Calculated properties

When ordered Cd0.75Zn0.25Te0.25S0.25Se0.5 (Pm, no. 6) (2/2 SL) is calculated with PBEsol, the mean Te–neighbor distance (4 nearest neighbors) is 2.715 angstrom.
We ran r2SCAN on ordered ZnTe0.5S0.5 (Cm, no. 8) and found that its mean Te–neighbor distance (4 nearest neighbors) is 2.599 angstrom.
When Zn4Se2TeS (Pm) (2 + 2 superlattice) is calculated with PBEsol, the mean Te–neighbor distance (4 nearest neighbors) is 2.561 angstrom and the mean S–neighbor distance (4 nearest neighbors) is 2.374 angstrom.
We ran PBE on ordered Cd0.75Zn0.25S0.5Te0.5 (Pm, no. 6) and found that its mean Te–neighbor distance (4 nearest neighbors) is 2.783 angstrom.